Computed values

NH adsorbed on the Si-terminated Mo3Si(110) surface was studied in rev-vdW-DF2, where its shortest bond from adsorbate N to surface Si equals 1.76 Å, its shortest bond from adsorbate N to surface Mo equals 2.15 Å and its N-H bond length within the adsorbate equals 1.02 Å.
Within rev-vdW-DF2, SiH3N(C(CH3)(NCH3))(CH3)* on NiSi2(111) (Si-terminated) is found to have a shortest bond from adsorbate N to surface Si of 1.92 Å, a longest C-N bond length within the adsorbate of 1.47 Å, a C-C bond length within the adsorbate of 1.49 Å, a N-Si bond length within the adsorbate of 1.80 Å and a longest Si-H bond length within the adsorbate of 1.50 Å.
SiH2N(CH3)2 adsorbed on Si-terminated hexagonal MoSi2(10-11) was studied in rev-vdW-DF2 (remark: the surface itself rearranges; some starts fell apart, so it may be short-lived), where its shortest bond from adsorbate N to surface Si equals 1.92 Å, its shortest bond from adsorbate Si to surface Mo equals 2.52 Å, its shortest bond from adsorbate Si to surface Si equals 2.83 Å, its shortest bond from adsorbate H to surface Mo equals 1.79 Å, its C-N bond length within the adsorbate equals 1.49 Å and its N-Si bond length within the adsorbate equals 1.99 Å.
HN(CH3)2/PtSi(011), Si-terminated, axes b < a < c was studied in rev-vdW-DF2, where its shortest bond from adsorbate N to surface Si equals 1.95 Å and its C-N bond length within the adsorbate equals 1.49 Å.
Within rev-vdW-DF2, SiCl2N(C(CH3)(NCH(CH3)2))(CH(CH3)2) adsorbed on Co/Si-terminated CoSi2(110) is found to have a shortest bond from adsorbate N to surface Si of 1.92 Å, a shortest bond from adsorbate N to surface Co of 2.13 Å, a shortest bond from adsorbate Si to surface Co of 2.18 Å, a longest C-C bond length within the adsorbate of 1.53 Å, a longest C-N bond length within the adsorbate of 1.53 Å and a N-Si bond length within the adsorbate of 1.90 Å.
Within r2SCAN+rVV10, N2H4 adsorbed on the clean, buckled-dimer Si(100)-p(2×2) surface (molecular adsorption, coverage 0.85 nm⁻²) (remark: at best metastable, as a reacted form is lower in r2SCAN+rVV10) is found to have a shortest bond from adsorbate N to surface Si of 1.94 Å, a largest change in N-N bond length on adsorption of 0.028 Å and a largest change in N-H bond length on adsorption of 0.012 Å.
Within r2SCAN+rVV10, pyridine adsorbed on bare Si0.5Ge0.5(100), with buckled dimers (p(2×2)) (molecular adsorption, coverage 0.82 nm⁻²) (remark: one random arrangement of the alloy) is found to have a shortest bond from adsorbate N to surface Si of 1.90 Å, a largest change in C-N bond length on adsorption of 0.018 Å and a largest change in C-C bond length on adsorption of -0.011 Å.
Within rev-vdW-DF2, SiN(CH3)2 adspecies on the Si termination of tetragonal WSi2(112) is found to have a shortest bond from adsorbate N to surface Si of 1.90 Å, a shortest bond from adsorbate Si to surface Si of 2.38 Å, a shortest bond from adsorbate Si to surface W of 2.68 Å, a C-N bond length within the adsorbate of 1.48 Å and a N-Si bond length within the adsorbate of 2.04 Å.
Within vdW-DF2, the NH3/NiSi(010) adsorption system, bare substrate, Pnma axes with b < a and b < c (molecular adsorption, coverage 0.89 nm⁻²) (remark: the thin slab distorts; the surface is metastable, as it has a lower form) is found to have a shortest bond from adsorbate N to surface Si of 2.04 Å.
atomic N adsorbed on Si-terminated TaSi2(10-12) was studied in rev-vdW-DF2 (remark: the surface itself rearranges), where its shortest bond from adsorbate N to surface Si equals 1.75 Å and its shortest bond from adsorbate N to surface Ta equals 2.00 Å.
Within rev-vdW-DF2, SiHN(CH3)2 adsorbed on Si-terminated C49-TiSi2(021) (axes a < c < b) is found to have a shortest bond from adsorbate N to surface Si of 1.98 Å, a shortest bond from adsorbate Si to surface Si of 2.37 Å, a shortest bond from adsorbate Si to surface Ti of 2.53 Å, a longest C-N bond length within the adsorbate of 1.49 Å, a N-Si bond length within the adsorbate of 1.90 Å and a Si-H bond length within the adsorbate of 1.50 Å.
NH3 on the (0001) surface of low quartz, α-SiO2, with 9.7 F per nm² (molecular adsorption, coverage 0.70 nm⁻²) was studied in r2SCAN+rVV10, where its shortest bond from adsorbate N to surface Si equals 2.04 Å, its shortest hydrogen bond (N-H···F, from the adsorbate's H to the acceptor) equals 2.10 Å and its largest change in N-H bond length on adsorption equals 0.005 Å.
HMe-amd adsorbed on Si-terminated MnP-type RhSi(011) (axes b < a < c) (HMe-amd: N,N'-dimethylacetamidine) was studied in rev-vdW-DF2, where its shortest bond from adsorbate N to surface Si equals 1.87 Å, its longest C-N bond length within the adsorbate equals 1.47 Å and its C-C bond length within the adsorbate equals 1.50 Å.
NH2 adsorbed on amorphous Si2N2O with 1.7 NH2, 3.4 OH and 3.4 NH per nm² (molecular adsorption, coverage 0.85 nm⁻²) was studied in r2SCAN+rVV10 (remark: one small patch, and a learned potential made the glass; the surface is metastable, as it has a lower form; a bond of the surface opens), where its shortest bond from adsorbate N to surface Si equals 1.70 Å, its shortest hydrogen bond (N-H···O, from the adsorbate's H to the acceptor) equals 2.12 Å and its largest change in N-H bond length on adsorption equals -0.019 Å.
atomic N adsorbed on Si-terminated ZrSi2(021) (axes c < a < b) was studied in rev-vdW-DF2, where its shortest bond from adsorbate N to surface Si equals 1.78 Å and its shortest bond from adsorbate N to surface Zr equals 2.27 Å.
Within rev-vdW-DF2, SiN adsorbed on Co/Si-terminated CoSi(100) is found to have a shortest bond from adsorbate N to surface Si of 1.79 Å, a shortest bond from adsorbate N to surface Co of 1.84 Å, a shortest bond from adsorbate Si to surface Co of 2.39 Å, a shortest bond from adsorbate Si to surface Si of 2.64 Å and a N-Si bond length within the adsorbate of 1.80 Å.